Computed values

formula, symmetry, theory, remark, result
triclinic Tl₂Re₃Cl₁₈(11̄0) surface, P1, r²SCAN+rVV10, may be polar, surface energy 0.16 J m-2
monoclinic Sr₂YAlO₅, P2₁/c, DFT-r2SCAN, -, crystal density 4.66 g/cm3; decomposition energy ΔEd (compound minus competing phases) 5 meV atom⁻¹; E_coh per atom 6.21 eV per atom
monoclinic LaIn₃O₆, P2₁/m, DFT-r2SCAN, -, crystal density 7.38 g/cm3; decomposition energy ΔEd (compound minus competing phases) 61 meV atom⁻¹; E_coh per atom 5.08 eV per atom
hexagonal Sc₃Co₃Ge₂As, P6̄2m, DFT-PBEsol, -, shear elastic modulus 84 GPa; modulus of elasticity 213 GPa